{"compound": "adsorbate-free Rh (111) facet", "system": "surface Rh atom (bonded to 9 Rh, and to Hf of the adsorbate; level with the adsorbate-free surface's top heavy atom) beside the adsorbed product of the step Hf(NMe2)4 → Hf(NMe2)3* + NMe2*, coverage 1.01 per nm²", "method": "r2SCAN+rVV10", "remark": "the product may have lower forms", "smallest bonded Rh–Rh distance [Å]": 2.64, "maximum Rh–Rh bond length [Å]": 2.79, "r(Rh_surf–Hf_ads) [Å]": 2.54}